Task: estimate the optB88-vdW//rev-vdW-DF2 result for the reaction CH2C(C)CCCH* → CH2C(C)C* + CHC* on Ru(10-15) (remark: not checked against measurements).
Answer: ΔrE for separately adsorbed species -0.63 eV